Calculated properties

compound	case	theory	length of the most elongated Cu–Cu bond at the maximum stress [Å]	largest free-volume sphere radius at peak stress, measured to the nearest nucleus [Å]	maximum transverse slip between neighbouring atoms at the ideal strength point [Å]
Σ17 (410)[001] symmetric tilt grain boundary in fcc Cu	pulled perpendicular to the grain boundary at 0 K, cross-sectional lattice fixed, 54 sites, minimum width 3.6 Å, boundaries spaced 12 Å, plane waves to 450 eV, strain counted from the clean bicrystal	r2SCAN meta-GGA	4.19	2.2	0.1